Calculated properties

compound & space group & functional & remark & mixing enthalpy with respect to R-3m Sr2TeBr2 and R-3m Ba2TeBr2 [meV atom⁻¹] \\
\hline
BaSrTeBr2 & P2/m, #10 & r2SCAN0 & doubtful: it includes the strain energy of another functional's geometry & 4.566 \\